DFT-r2SCAN predicts that Cs3AuSi4 (Pmmn) has a net spin moment of 0.00 Bohr magnetons per atom.
r²SCAN+rVV10 gives Hg3Cd8WSe12 (P1) a net spin moment of 0.00 Bohr magnetons per atom.
DFT-r2SCAN predicts that ordered BaHf0.5Ti0.5O3 (Fm-3m) has a net spin moment of 0.00 Bohr magnetons per atom.
DFT-r2SCAN gives Ag2PbGeS4 (Ama2) a net spin moment of 0.00 Bohr magnetons per atom.
DFT-HSE06 gives Y3Cu4W8SbO32 (C2) a net spin moment of 0.00 Bohr magnetons per atom.
r²SCAN+rVV10 predicts that Rb2WO4 (C2/m) has a net spin moment of 0.00 Bohr magnetons per atom.
r²SCAN+D4 predicts that silicon(II) sulfide (Cmc21) has a net spin moment of 0.00 Bohr magnetons per atom.
r²SCAN+rVV10 gives ScAlO3 perovskite (Pnma) a net spin moment of 0.00 Bohr magnetons per atom.
DFT-HSE06 predicts that Ag2HgSiO4 (I-4) has a net spin moment of 0.00 Bohr magnetons per atom.
r²SCAN+rVV10 predicts that CaSnF6 (Fm-3m) has a net spin moment of 0.00 Bohr magnetons per atom.
DFT-r2SCAN gives Bi2FeGaO6 (R3) a net spin moment of 0.00 Bohr magnetons per atom.
DFT-r2SCAN gives Ca2Zn(PO4)2 (C2/m) a net spin moment of 0.00 Bohr magnetons per atom.
r²SCANh gives Sr3W2O9 (C2/c) a net spin moment of 0.00 Bohr magnetons per atom.
DFT-r2SCAN predicts that half-Heusler MgPtSb has a net spin moment of 0.00 Bohr magnetons per atom.
vdW-DF3-opt2 predicts that Ta2NbTe6 (C2/m) has a net spin moment of 0.00 Bohr magnetons per atom.
r²SCAN+D4 gives GeAs2Te4 (R-3m) a net spin moment of 0.00 Bohr magnetons per atom.